HSE06 hybrid DFT gives Mg2SiO4 [R-3] a calculated band gap of 6.0 eV. Experiment gives Mg2SiO4 (forsterite, Pnma) a band gap of 8.8 eV (298 K, approximate value).
HSE06 hybrid DFT predicts that SbSe [Cmce] has a calculated band gap of 0.6 eV.
r2SCANh predicts that ordered Ga0.125Al1.875CS [C2] has a calculated band gap of 2.6 eV.
r2SCAN meta-GGA gives Cu2ZnSiTe2S2 [C2] a calculated band gap of 1.0 eV.
GW (G0W0@r2SCAN) gives MoY6O12 [R-3] (start: r²SCAN) a calculated band gap of 4.3 eV.
HSE06 hybrid DFT gives BaLa2O4 [Fd-3m] a calculated band gap of 4.9 eV.
an optimally tuned hybrid with spin-orbit coupling gives Li2InAlTe4 [C2] a calculated band gap of 3.0 eV.
G0W0 with spin-orbit coupling predicts that In3TlS5 [C2/m] has a calculated band gap of 2.8 eV.
HSE06 hybrid DFT gives CaTa2O6 [P-31m] a calculated band gap of 5.8 eV. As measured, CaTa2O6 (phase not stated) has a band gap of 4.0 eV.
r2SCAN meta-GGA predicts that hexagonal close-packed Y (spin-restricted) has a calculated band gap of 0.0 eV. When Y (α, P63/mmc) is measured, the band gap is 0 eV (a metal, no gap).
HSE06 hybrid DFT gives LiBa3Zn4ScSi4TeO20 [C2] a calculated band gap of 5.2 eV.
r2SCAN+rVV10 gives PrNbO4 [C2/c] (remark: 4f levels left out) a calculated band gap of 4.2 eV.
r2SCAN+rVV10 predicts that Ga10NiLa2 [I4/mmm] has a calculated band gap of 0.0 eV.
r2SCAN meta-GGA predicts that AlYC [Cmcm] has a calculated band gap of 0.0 eV.
r2SCAN meta-GGA predicts that Hf3Sc4O12 [P-1] has a calculated band gap of 4.8 eV.
HSE06 hybrid DFT predicts that Y11Al20RuO48 [F222] has a calculated band gap of 2.9 eV.
HSE06 hybrid DFT gives SbAs2Se6 [C2/c] a calculated band gap of 0.0 eV.
HSE06 hybrid DFT gives ordered Sc0.125Ga0.875N [Cm] a calculated band gap of 3.4 eV.
G0W0 with spin-orbit coupling gives ordered CdSiAs0.5P1.5 [C2] a calculated band gap of 2.0 eV.
evGW0 predicts that beta-HfNBr [R-3m] has a calculated band gap of 3.3 eV.
HSE06 hybrid DFT gives Pd2AgF5 [C2/m] a calculated band gap of 2.4 eV.
HSE06 hybrid DFT predicts that In20YLa11O48 [F222] has a calculated band gap of 3.7 eV.
r2SCAN+rVV10 gives WHgO4 [C2/c] a calculated band gap of 2.6 eV.
r2SCAN meta-GGA gives Ta6Nb5Rh [Immm] a calculated band gap of 0.0 eV.
r2SCAN+rVV10 predicts that SnNi2Se3 [P-3m1] has a calculated band gap of 0.0 eV.
DD-RSH-CAM with spin-orbit coupling predicts that Mg2HgTe3 [Cc] has a calculated band gap of 2.2 eV.
HSE06 hybrid DFT gives NaGeTaO5 [C2/c] a calculated band gap of 5.1 eV.
r2SCAN meta-GGA predicts that Al20Gd12O47S [P1] has a calculated band gap of 3.9 eV.
r2SCAN meta-GGA gives Cu2SnTeS2 [Cmc21] a calculated band gap of 0.0 eV.
HSE06 hybrid DFT gives PbTe3 [P4/mmm] a calculated band gap of 0.0 eV.
HSE06 hybrid DFT predicts that Er3Cu3Sb4 [I-43d] (remark: 4f levels left out) has a calculated band gap of 0.7 eV.
HSE06 hybrid DFT gives AgGeSiP3 [Cc] a calculated band gap of 0.6 eV.